Simulation summary

At the PET-MAD-S 1.6 (machine-learned potential) level, Cu$_2$HgSiS$_2$Te$_2$ (Fmm2) shows an E$_{form}$ of -0.3 eV atom⁻¹.
At the HSE level, Cr$_4$Fe (C2/m) (remark: doubtful: it includes the strain energy of another functional's geometry) shows an E$_{form}$ of 0.9 eV atom⁻¹.
At the PBEsol+D3(BJ) level, Cu$_2$CdO$_4$ (I4$_1$/a) (remark: doubtful: it includes the strain energy of another functional's geometry) shows an E$_{form}$ of -0.7 eV atom⁻¹.
At the r²SCAN level, MnCoNi$_2$ (I4/mmm) (remark: doubtful: it includes the strain energy of another functional's geometry) shows an E$_{form}$ of -0.1 eV atom⁻¹.
At the r2SCAN+rVV10 level, Cs$_2$NiPo$_2$ (Immm) (remark: doubtful: it includes the strain energy of another functional's geometry) shows an E$_{form}$ of -0.6 eV atom⁻¹.
At the DFT-LDA level, Pb$_3$SeTe$_2$ (Pmmn) (remark: doubtful: it includes the strain energy of another functional's geometry) shows an E$_{form}$ of -0.4 eV atom⁻¹.
According to rev-vdW-DF2, LiCuRuBr$_6$ (R3) has an E$_{form}$ of -0.8 eV atom⁻¹.
According to BEEF-vdW, Ba$_3$Sr$_3$Mg$_3$ZnHg$_2$N$_3$ (Pmmm) has an E$_{form}$ of -0.4 eV atom⁻¹.